Simulation summary

RbLi2ErBr4Cl2 in C2 / r2SCAN+rVV10 / density 3.52 g/cm³ / energy above competing phases 22 meV/atom
orthorhombic GaO4N in Pca21 / r2SCAN+rVV10 / volume 11.5 Å³ per atom
orthorhombic InYSiO4 in Pnma, (010) surface / r²SCAN / ionization energy 5.36 eV
tetragonal Na3PO4 in I-42m / r2SCAN, for one domain at 0 K / size of the longitudinal piezoelectric coefficient d along c 0.0 pC/N
tetragonal Al2GaNi2 in I4mm / r²SCAN / shear modulus 58 GPa / Young's modulus 154 GPa
triclinic NbBi3O7 in P-1 / HSE06 / calculated least direct gap 3.86 eV / calculated band gap with spin-orbit coupling 3.29 eV / density 8.40 g/cm³ / energy above competing phases 1 meV/atom
cubic FeBe3O4 in P-43m / r2SCAN+U (remark: without LO-TO splitting) / highest zone-center phonon 766 cm⁻¹
cubic Ir3ThB in Pm-3m, (100) surface / r²SCAN / surface energy 1.77 J/m²
Sn4GeSbI in Fdd2 / r2SCANh / calculated band gap 0.61 eV
TiNbRu4Ga2 in P4/mmm, (111) surface / GGA-PBEsol / work function 4.21 eV
TiNbO4 in P21212 / r2SCAN+U / density 5.02 g/cm³
rhombohedral Sn6Zn7K4Sb10 in R3m, (21-31) surface / r²SCAN (remark: may be polar) / surface energy 0.45 J/m²